a-SiC:H (42 at.% H, Si40C44H60), one H2 molecule, at one cell's bottleneck, in a ring of 11 Si and 11 C atoms, centred 1.59 Å from the nearest atom of the undisturbed glass, closest contact H to H 1.66 Å
functional: r2SCAN+rVV10
remark: the glass is a bond-switching model
jump length across the barrier: 3.0 Å
maximum host-atom displacement between the endpoints of the migration step: 0.4 Å
barrier height of that single hop above the higher of its two minima, at coarser numerical settings: 0.09 eV
Em of that single hop from its lower-energy site (coarser settings): 0.59 eV